r2SCAN meta-GGA predicts that Lu3Pd4 [R-3, no. 148] has a ΔE_f of -0.97 eV atom⁻¹.
r²SCAN+rVV10 gives C20H32Ag2N6O6P2 [P-1, no. 2] a volume per atom of 8.9 A^3/atom.
r²SCAN+U predicts that Rb2UOCl5 [I4mm, no. 107] has a ΔE_f of -2.31 eV atom⁻¹.
r²SCAN + spin-orbit coupling gives cubic trilithium bismuthide a VB spin splitting of 0.00 meV, a k-linear spin-splitting coefficient of the valence band of 0.00 eV Å, a magnitude of the conduction-band spin splitting of 0.00 meV and a SOC-induced spin-splitting parameter α (conduction band) of 0.00 eV Å.